Computed values

- trigonal Ta4Si2CN (P-3m1): r2SCAN ρ_calc 12.29 g/cm^3, avg. NN distance rNN 2.304 Å, cell length a 3.230 Å, c-axis length 12.06 Å, average Si-site bond length (12 nearest neighbors) 2.927 Å